Computed values

[r2SCAN meta-GGA] KCdSbBr5Cl [P1]: mean distance from Br to its 2 nearest neighbours = 2.804 Å
[DFT-LDA] Ga2Al2PSb3 [Fmm2]: formation energy = -0.2 eV per atom